First-principles data

1. paramontroseite VO2 in Pnma: r2SCAN meta-GGA rigidity modulus 60 GPa, Young's modulus (Y) 148 GPa